Calculated properties

Within DFT-r2SCAN, a-W-Zr-Ta (26 at.% Zr and 14 at.% Ta, balance W) (remark: a learned potential made the glass) is found to have a harmonic cV at 100 K of 0.114 kJ/(kg K), a harmonic cV at 150 K of 0.135 kJ/(kg K), a harmonic cV at 200 K of 0.144 kJ/(kg K), a harmonic cV at 250 K of 0.148 kJ/(kg K), a harmonic cV at room temperature of 0.151 kJ/(kg K) and a harmonic cV at 400 K of 0.153 kJ/(kg K).
a-Fe-Ni-P (14 at.% Ni and 13 at.% P, balance Fe) was studied in DFT-r2SCAN (remark: a learned potential made the glass), where its harmonic cV at 500 K equals 0.453 kJ/(kg K) and its harmonic cV at 600 K equals 0.458 kJ/(kg K).
melt-quenched amorphous HfMgON (33.9 at.% Hf, 6.5 at.% Mg, 30.4 at.% O and 29.2 at.% N) was studied in r2SCAN+rVV10 (remark: a learned potential made the glass), where its harmonic cV at 500 K equals 0.313 kJ/(kg K) and its harmonic cV at 600 K equals 0.324 kJ/(kg K).
Within r2SCAN+rVV10, melt-quenched amorphous Te-Se-P-Ge (35 at.% Se, 15 at.% P and 5 at.% Ge, balance Te) (remark: a learned potential made the glass) is found to have a harmonic cV at 100 K of 0.194 kJ/(kg K), a harmonic cV at 150 K of 0.224 kJ/(kg K), a harmonic cV at 200 K of 0.239 kJ/(kg K), a harmonic cV at 250 K of 0.248 kJ/(kg K), a harmonic cV at room temperature of 0.253 kJ/(kg K) and a harmonic cV at 400 K of 0.259 kJ/(kg K).